formula; system; method; remark; result
reaction cyclo[CCCHCHCH]* → CCHCHCHC* on Mo(110) precovered with 10.7 O per nm²; 1.12 nm² surface supercell; harmonic transition-state theory on rev-vdW-DF2; "this method missed its lab check on clean surfaces' barriers; the layer rearranges into a higher form than its reference, and a lower one may exist; the layer has a lower arrangement that the search missed; the barrier may be far too high, as the path may not begin at the reactant's lowest pose"; log10 of the backward rate constant in s⁻¹ (300 °C) 1.8
scission of surface-bound Rh(C2H4)2 into surface-bound Rh(C2H4) and C2H4 on Rh(211); -; harmonic transition-state theory on r2SCAN+rVV10//rev-vdW-DF2; "the same calculation in rev-vdW-DF2 missed its lab check on barriers; the barrier may be too low, as DFT didn't follow the whole path; an earlier saddle may be higher; the slab's lower magnetic state isn't used"; log10 of the backward rate constant in s⁻¹ (300 °C, per site at unit coverages) 5.7
conversion of Nb(N(CH3)2) to Nb plus N(CH3)2 (all adsorbed) on a NbSi2(10-12) slab terminated by Si atoms; -; harmonic transition-state theory on RPBE//rev-vdW-DF2; the surface itself rearranges; log10 of the backward rate constant in s⁻¹ (300 °C, per site at unit coverages) 7.8
reaction Br2* → 2 Br* on Mo/Si-terminated tetragonal MoSi2(110); -; harmonic transition-state theory on rev-vdW-DF2; "this method missed its lab check on barriers; no saddle, as the path falls straight to the products; a reactant or product has no intact minimum"; log10 of the backward rate constant in s⁻¹ (300 °C, per site at unit coverages) 5.7
Al(CH3CH(CH2)CH3)I2* → AlI2* + CH3CH(CH2)CH3* on the Al-terminated Al3Ti(110) surface; -; harmonic transition-state theory on optB88-vdW//rev-vdW-DF2; the same calculation in rev-vdW-DF2 missed its lab check on barriers; "log10 of the backward rate constant in s⁻¹ (300 °C, per site at unit coverages) 10.3; log10 of the reaction probability per collision from the gas (300 °C) 0.0"
Al(C2H5)3I* → Al(C2H5)2I* + C2H5* on Al/Sc-terminated Al3Sc(111); -; harmonic transition-state theory on r2SCAN+rVV10//rev-vdW-DF2; "the same calculation in rev-vdW-DF2 missed its lab check on barriers; an adsorbate has partly split; no saddle, as the path falls straight to the products"; log10 of the backward rate constant in s⁻¹ (300 °C, per site at unit coverages) 1.8
reaction H2* → 2 H* on Ru(0001) precovered with 1.3 cymene per nm²; 1.59 nm² cell, cymene: p-cymene; harmonic transition-state theory on rev-vdW-DF2; this method missed its lab check on clean surfaces' barriers; "log10 of the backward rate constant in s⁻¹ (300 °C, per site at unit coverages) 6.6; log10 of the reaction probability per collision from the gas (300 °C, if the layer doesn't block it) 0.0"
decomposition of SiCl3I* to SiCl3* + I* over silicon-terminated C54 TiSi2(111) with additional preadsorbed silicon (8.8 atoms/nm²); 1.36 nm² surface supercell; harmonic transition-state theory on RPBE//rev-vdW-DF2; -; "log10 of the backward rate constant in s⁻¹ (300 °C, per site at unit coverages) -0.6; log10 of the reaction probability per collision from the gas (300 °C) -13.8"
dissociation of adsorbed SiH2CH3 into adsorbed SiHCH3 and H on W(110); -; harmonic transition-state theory on RPBE//rev-vdW-DF2; -; log10 of the backward rate constant in s⁻¹ (300 °C, per site at unit coverages) 8.9
CCCCC(ads) → CCCC(ads) + C(ads) on mixed-terminated (Co/Si) CoSi(100); -; harmonic transition-state theory on optB88-vdW//rev-vdW-DF2; "the same calculation in rev-vdW-DF2 missed its lab check on barriers; the surface itself rearranges; the saddle has no imaginary mode on a rigid slab; the barrier may be too low, as DFT didn't follow the whole path"; log10 of the backward rate constant in s⁻¹ (300 °C, per site at unit coverages) 4.2
elementary step *SiH3 → *SiH2 + *H over Sc/Si-terminated ScSi(010) (lattice parameters ordered c < a < b); -; harmonic transition-state theory on rev-vdW-DF2; "this method missed its lab check on barriers; the program warned about an electronic state"; log10 of the backward rate constant in s⁻¹ (300 °C, per site at unit coverages) 9.1
conversion of SiF* + H* to HF* + Si* over δ-Ni2Si(100) with Ni termination (b the shortest axis, c the longest); -; harmonic transition-state theory on r2SCAN+rVV10//rev-vdW-DF2; "the same calculation in rev-vdW-DF2 missed its lab check on barriers; the surface itself rearranges"; log10 of the backward rate constant in s⁻¹ (300 °C, per site at unit coverages) 8.7
the reaction Al(CH3CH(CH2)CH3)2* + CuCl* → Al(CH3CH(CH2)CH3)2Cl* + Cu* on Al-terminated θ-CuAl2(001); -; harmonic transition-state theory on RPBE//rev-vdW-DF2; "the surface itself rearranges; the saddle has no imaginary mode on a rigid slab"; log10 of the backward rate constant in s⁻¹ (300 °C, per site at unit coverages) 5.6
the reaction Si2* → 2 Si* on Si-terminated TaSi2(10-12); -; harmonic transition-state theory on optB88-vdW//rev-vdW-DF2; "the same calculation in rev-vdW-DF2 missed its lab check on barriers; the saddle has no imaginary mode on a rigid slab; the surface itself rearranges"; log10 of the backward rate constant in s⁻¹ (300 °C, per site at unit coverages) 8.8
the reaction Mo(N(CH3)2)4(NH2)* → Mo(N(CH3)2)4(NH)* + H* on Mo/N-terminated β-Mo2N(001); -; harmonic transition-state theory on r2SCAN+rVV10//rev-vdW-DF2; the same calculation in rev-vdW-DF2 missed its lab check on barriers; log10 of the backward rate constant in s⁻¹ (300 °C, per site at unit coverages) -1.8
the reaction AlH(CH3)2Cl* + RuCl3* → Ru(CH3)Cl3* + AlH(CH3)Cl* on Al-terminated RuAl(100); -; harmonic transition-state theory on optB88-vdW//rev-vdW-DF2; "the same calculation in rev-vdW-DF2 missed its lab check on barriers; the barrier may be too low, as DFT didn't follow the whole path"; log10 of the backward rate constant in s⁻¹ (300 °C, per site at unit coverages) 6.0